Compound, Case, Theory, Remark, Shortest Ru–Al bond [Å], Longest Ru–Al bond length [Å], Smallest bond length d(Ru–Ru) [Å], Largest bonded Ru–Ru distance [Å], Ru(surface)-C(adsorbate) bond distance [Å]
pristine RuAl (110) facet, "surface Ru atom (bonded to 6 Al and 4 Ru, and to C of the adsorbate; level with the adsorbate-free surface's top heavy atom; one of 2 alike) beside reacted CF (split into C (on Al and Ru) and F (on Al and Ru)), θ = 1.00 nm⁻²", r2SCAN+rVV10, other products may be lower, 2.55, 2.66, 2.92, 3.01, 1.85